Simulation summary

compound	symmetry	system	method	ML-potential diffusion barrier for interstitial lithium along the most favourable path [eV]
SrMnP2O8	P-3, No. 147	ion: Li, by: interstitial, directions: 1	a learned potential (on structures that it relaxed and DFT didn't)	1.53